DFT results

- LaW8C9 (space group R3m, no. 160), two solute atoms near each other: GGA-PBEsol DOS near E_F (about ±0.4 eV) 0.303 states/eV per atom, defect–defect interaction energy (negative if attractive) -3.088 eV
- YNi5B2 (space group Immm), neutral Y vacancy, 32-atom cell: HSE12s DOS near E_F (about ±0.4 eV) 0.341 states/eV per atom
- Sn2Ge5Si5 (space group P-4m2, no. 115), gallium incorporated on the tin sublattice (Ga_Sn), 1 of 4 replaced: PET-OMat-S (machine-learned potential) substitution energy E_sub -0.10 eV
- InAlS3 (space group C2/m, no. 12): rVV10 computed largest spacing between adjacent energy levels near the Fermi level 1.085 eV, computed energy gap between occupied and unoccupied states 1.085 eV
- HfIr3 (space group Pm-3m, no. 221): r²SCAN (remark: doubtful) DOS near E_F (about ±0.4 eV) 0.676 states/eV per atom
- VCo2Sn3 (space group Cmmm, no. 65): r²SCAN net magnetization 0.84 μB/atom
- CaPdO3 (space group P6_322, no. 182), neutral palladium-site vacancy (V_Pd), 30 atoms per supercell, pure elements as reference: GGA-PBEsol (remark: doubtful) defect formation energy 5.04 eV
- Ba2PdSn3 (space group Fmmm, no. 69), neutral palladium-site vacancy (V_Pd), supercell of 24 atoms: MS-B86bl DOS near E_F (about ±0.4 eV) 0.570 states/eV per atom
- TiAlV2C4 (space group P-1, no. 2), neutral aluminum-site vacancy (v_Al), 32 atoms per supercell, pure elements as reference: SevenNet-0 (machine-learned potential) defect formation energy 3.53 eV
- La2Cu3Ga4Ge (space group P-4m2, no. 115): HSE DOS near E_F (about ±0.4 eV) 0.316 states/eV per atom
- Sr3HfAl2O9 (space group P-3m1, no. 164), gallium incorporated on the aluminum sublattice (Ga_Al), 16.7% Ga substitution: GGA-PBEsol DOS near E_F (about ±0.4 eV) 0.610 states/eV per atom
- Ti2TaGe2 (space group P4/mbm, no. 127), (100) face, film 13.5 angstroms in thickness: SCAN+rVV10 (remark: doubtful: it includes the strain energy of another functional's geometry) specific surface energy 2.75 J m⁻²
- YZrAs (space group P4/nmm, no. 129), phosphorus incorporated on the arsenic sublattice (P_As), 1 of 8 replaced: r²SCAN substitution energy E_sub -0.08 eV
- scheelite HfGeO4, iridium incorporated on the germanium sublattice (Ir_Ge), 25% Ir substitution: LDA net spin magnetization integrated over the cell 1 Bohr magnetons, maximum local spin moment 0.604 Bohr magnetons
- Rb4SeTe (space group R-3m), (11-20) surface, 8.7 Å film: GGA-PBEsol E_vac − E_CBM 1.99 eV
- ordered Hf0.5Zr0.5S2 (space group C2/m, no. 12): MACE-MPA-0+D3(BJ) (machine-learned potential) cell volume per atom 21.8 Å³/atom
- Zr2AgIn (space group P4/mmm, no. 123): HSE DOS near E_F (about ±0.4 eV) 0.653 states/eV per atom
- PbSn5Se6 (space group C2/m, no. 12), neutral argon at an interstitial site (Ar_i), 36 atoms per supercell, pure elements as reference: r2SCAN-L (remark: doubtful: it includes the strain energy of another functional's geometry) defect formation energy 2.56 eV
- Hf3PtS4Se4 (space group Cm): r2SCAN+D3(BJ) unit cell dimension a 24.57 angstrom, b lattice parameter 3.666 angstrom, unit-cell parameter c 6.237 angstrom
- CoGe2 (space group Fm-3m, no. 225): LDA cell volume per atom 14.1 Å³/atom
- AgHg2AlS4 (space group I-42m, no. 121), (100) face, film 8.6 angstroms in thickness: HISS computed band gap 2.93 eV
- 1T-NbTe2, free-standing 2D crystal, 4 ML: rVV10 computed band gap 0.00 eV [observed: bulk NbTe2 (C2/m): band gap = 0 eV (a metal, no gap)]
- Hf6FeIn2 (space group P-62m, no. 189), zinc incorporated on the indium sublattice (Zn_In), 1 of 6 replaced: r²SCAN DOS near E_F (about ±0.4 eV) 0.981 states/eV per atom
- In2ZrCl6 (space group C2/m), (001) surface, 11.5 Å film: SOGGA computed band gap 2.43 eV
- ordered HfSb0.5As0.25P0.25, thin film exposing the (11-20) face, approximately 8 Å thick: GGA-PBEsol DOS near E_F (about ±0.2 eV) 0.639 states/eV per atom
- Ag2La4HgSn (space group Pmmm, no. 47), antimony incorporated on the tin sublattice (Sb_Sn), 1 of 4 replaced: HISS DOS near E_F (about ±0.4 eV) 0.711 states/eV per atom
- ZrCoNiZn (space group F-43m, no. 216), (110) face, film 8.5 angstroms in thickness: r²SCAN DOS near E_F (about ±0.2 eV) 0.669 states/eV per atom
- HfZrBiSb (space group P-3m1, no. 164): PET-OMAD-S (machine-learned potential) single-crystal elastic constant C44 85.25 GPa, isotropic Poisson ratio (VRH) 0.331, longitudinal wave velocity of the polycrystalline aggregate 3.824 km s⁻¹, S-wave velocity of the polycrystalline material 1.922 km s⁻¹, Debye temperature from elastic constants 220.2 K
- CoPd2Se4 (space group C2/m, no. 12): SG4 cell volume per atom 17.2 Å³/atom
- Cs2K2OsO4 (space group C2/m): HISS net magnetization 0.22 μB/atom
- Rb5Au3O2 (space group Pbam, no. 55), (100) face, film 14.6 angstroms in thickness: GGA-PBEsol E_vac − E_CBM 2.03 eV
- Mn3Fe (space group P6_3/mmc, no. 194), (10-10) face, film 12.7 angstroms in thickness: GGA-PBEsol (remark: doubtful) computed band gap 0.00 eV